Computed values

crystal	space group	case	method	remark	result
clean anatase TiO₂(101)	-	etch step *Ti + *OH + HCl(g) → *Ti-Cl + H2O(g) (HCl turning OH into H2O; once the site has reacted with 1 HCl), 1.16 nm² cell	transition-state theory on ωB97M-V//r2SCAN+rVV10	not checked against measurements; the barrier may be largely the molecule's release from another site; the products lie above the transition state	log10 of the reaction rate per free site (s⁻¹) from the gas at 1 Torr and 25 °C 2.7; log10 of the reaction rate per free site (s⁻¹) from the gas at 1 Torr and 250 °C 2.6; log10 of the reaction rate per free site (s⁻¹) from the gas at 1 Torr and 600 °C 2.7; log10 of the surface reaction rate constant in s⁻¹ at 25 °C, from the adsorbed state 2.7; log10 of the surface reaction rate constant in s⁻¹ at 250 °C, from the adsorbed state 7.1; log10 of the surface reaction rate constant in s⁻¹ at 600 °C, from the adsorbed state 9.5
amorphous SiO₂ with 4.1 OH/nm²	-	band of the antisymmetric Si-O stretch of O bonded to two Si (one mode per cell) at the reacting site after the step O-H* + SiCl4 → O-SiCl3* + HCl, 1.5 nm² cell	DFT-PBEsol	such values missed their lab check in r2SCAN+rVV10; one small patch, and a learned potential made the glass; the product may have lower forms	vibrational frequency in the harmonic approximation 1126 cm-1
cubic BAs	F-43m	Co on B's site, net spin 2 μB at charge 0 and 3 μB at charge -1	HISS	such values missed their lab check	structural relaxation energy of the q = 0 state from the atomic positions of the q = -1 state 0.09 eV; Huang–Rhys factor in charge state 0, starting from the geometry of charge state -1 2.9; effective phonon frequency ħΩ for charge state 0 in the 0/-1 configuration coordinate diagram 29 meV; structural relaxation energy of the q = -1 state from the atomic positions of the q = 0 state 0.10 eV; Huang–Rhys factor in charge state -1, starting from the geometry of charge state 0 3.3; effective phonon frequency ħΩ for charge state -1 in the 0/-1 configuration coordinate diagram 30 meV
a stack of amorphous Al2O3 between W(110) electrodes	-	interface 2	LAK	one small model of the interface; the same calculation in HSE06 failed its lab check on electron barriers	valence band offset between the electrode Fermi level and the oxide VBM 3.31 eV